Computed values

a-HfO2 functionalized with OH at 6.7 groups/nm², surface O atom (bonded to 2 H and Hf; donating an H bond to O; 1.2 Å below the adsorbate-free surface's top heavy atom) beside reacted GeCl4 (split into Cl3Ge (on O) and Cl (on Hf)), coverage 0.84 per nm² by r2SCAN+rVV10 (remark: one small patch, and a learned potential made the glass; other products may be lower) => shortest bond length O-H 0.96 Å, longest bond length O-H 1.04 Å, bond length O-Hf 2.17 Å, hydrogen-bond length from H to its acceptor (donated to O) 1.46 Å